Computed values

At the r2SCAN + harmonic transition-state theory level, He migration by the interstitial mechanism in Ni2Si (space group Pnma) (in the fastest direction, along [010]) (remark: not checked against measurements; an unconverged hop may be higher; most of the impurity would be trapped at vacancies, so a measured diffusivity would be lower) shows a log10 diffusivity (m²/s, T = 100 °C) of -11.1, a log10 diffusivity (m²/s, T = 400 °C) of -8.8, a log10 diffusivity (m²/s, T = 800 °C) of -7.7, an effective activation energy of diffusivity, −k_B d(ln D)/d(1/T), at 400 °C of 0.39 eV and a log10 of the diffusion pre-exponential factor D_0 (m²/s) at 400 °C of -5.9.
At the DFT (r2SCAN) level, H_O (one H on an O site) in amorphous In-Ga-Mg oxide with In:Ga:Mg = 1:1:1 (averaged across sites) (remark: a learned potential made the glass; not checked against measurements) shows a lowest elementary-step barrier for H leaving a metal to become a hydroxyl, charge +1 of 1.07 eV and a lowest E_m for one H jump from metal to metal, charge +1 of 1.70 eV.
According to DD-PBE0 on HSE06 geometries, N_O-N_O in theta-aluminium oxide (charge +1, spin 1/2, on the O site with 3 Al at a mean 1.79 Å and the O site with 3 Al at a mean 1.79 Å, about C2h symmetry, nucleus: N with 1 N at 1.39 Å and 3 Al at 1.99 to 2.04 Å, part of the defect and with the most spin, mean of 2 alike) (remark: this charge is never the stable one) has a ¹⁴N Fermi contact hyperfine constant of 12.1 MHz, an axial part b of the ¹⁴N hyperfine interaction (A∥ = a_iso + 2b) of 21.8 MHz, a ¹⁴N quadrupole coupling constant e²qQ/h of -4.72 MHz and a Voronoi spin population of the atom of 0.402 electrons.
At the harmonic transition-state theory on r2SCAN+rVV10//rev-vdW-DF2 level, *H2O → *OH + *H on C2H5*-precovered Ru(10-15), 5.9 C2H5* nm⁻² (cell cross-section 1.35 nm^2) (remark: the same calculation in rev-vdW-DF2 missed its lab check on clean surfaces' barriers; the layer rearranges into a lower form than its reference; the layer has a lower arrangement that the search missed; the search may have missed a lower arrangement of the layer) shows a common logarithm of the rate constant of the back reaction in s⁻¹ per site, at 300 °C and unit coverages of 2.7.
At the HSE06 on r2SCAN geometries level, an O atom (bonded to 1 In and 2 Ga; 3.40 Å from the defect) at interstitial H (charge -1; as a hydroxyl; nearest metals Ga at 2.3 Å, Ga at 2.5 Å, In at 2.5 Å, Ga at 2.9 Å and In at 3.0 Å) in amorphous In-Ga oxide (In:Ga = 1:2) (remark: such values missed their lab check; a learned potential made the glass; metals trap two of the electrons, and in HSE06 such forms are almost never as stable as charge +1; includes a lasting rearrangement of the glass) shows an oxygen-17 quadrupolar coupling C_Q of 5.94 MHz.
At the RPBE//rev-vdW-DF2 level, the reaction CH3CH(CH3)OH* → CH3CH(CH2)OH* + H* on Rh(111) precovered with 3.0 CH2CHCH2 per nm² (1.01 nm² cell) (remark: the reactant is unbound in this method, so this means little) shows a reaction barrier measured from the adsorbed reactant of 1.30 eV.
According to DFT (PBEsol), the band of the O-C stretch of CH2 bonded to C and O (mixed with the C-C stretch of CH3 bonded to C; one mode per cell) at the reacting site after the step O-H* + SiMe3(OEt) → O-SiMe2(OEt)* + CH4 on amorphous SiO2 with 4.1 OH/nm² (supercell cross-section 1.5 nm²) (remark: not checked against measurements; one small patch, and a learned potential made the glass; the product may have lower forms) has an out-of-plane IR intensity per cell of 0.5 km/mol.
At the r2SCAN+rVV10 level, the reaction Ba(Me2amd)* + F* → Ba vacancy + BaF(Me2amd)(g) (Me2amd = N,N'-dimethylacetamidinate) at a top Ba atom (originally bonded to 7 F) on BaF2(111) (1.48 nm^2 surface supercell) (remark: not checked against measurements) shows an etch product desorption energy of 5.32 eV.
At the r2SCAN+rVV10 level, the etch step (*Si)2(*SiH)SiH + F2(g) → (*Si)(*SiH)SiHF + *SiF (F2 breaking the Si-Si back bond; biaxially strained by -2%) on Si(100)-(2×1), with one H on each dimer atom (1.14 nm² cell) (remark: not checked against measurements) shows a reaction energy from separated reactants to product of -6.80 eV.
According to ωB97M-V//r2SCAN+rVV10, the reaction La(CH3COO)2* + CH3COOH(g) → La(CH3COO)3* + H* (on O) at a top La atom (originally bonded to 6 O) on clean h-La2O3(0001) (1.20 nm^2 surface supercell) (remark: not checked against measurements; a state may be metastable) has a ΔE_rxn for the ligand-uptake step of -2.37 eV.
According to PBE0-D3(BJ) on r2SCAN+rVV10 geometries, the reaction Si-O + NH3 → Si-NH2 + H-O of one molecule with one Si-O bond in a-SiOₓ (x = 1.5, Si44O66 model) (for one representative 1.63 Å Si–O bond, attacked Si coordinated by 4 O, leaving O by 2 Si, Si–O–Si angle 156°) (remark: not checked against measurements; the glass is a bond-switching model) has a relative energy ΔE of the reactant complex (free gas + empty glass = 0) of -0.35 eV.
At the DFT (r2SCAN) level, an O atom (neighbours In at 2.08 Å (which has 5 O), Ga at 2.11 Å (5 O), In at 2.14 Å (5 O), Zn at 2.14 Å (4 O); 2.79 Å from the defect) at an O vacancy (charge +2; the missing O was bonded to 1 In, 1 Ga and 1 Zn; nearest metals Zn at 2.3 Å, In at 2.4 Å, Ga at 2.6 Å, In at 3.0 Å and In at 3.2 Å) in a-In–Ga–Zn–O with cation ratio In:Ga:Zn = 2:3:1 (remark: not checked against measurements; a learned potential made the glass; includes a lasting rearrangement of the glass; without the cell's charged background, about 0.2 eV higher per unit of positive charge; with the core hole its sign may differ) shows a ΔE_B(O 1s, initial state) with respect to the pristine-film O average of 0.38 eV and an initial-state oxygen 1s core-electron binding energy minus that of the same atom without the defect of 0.77 eV.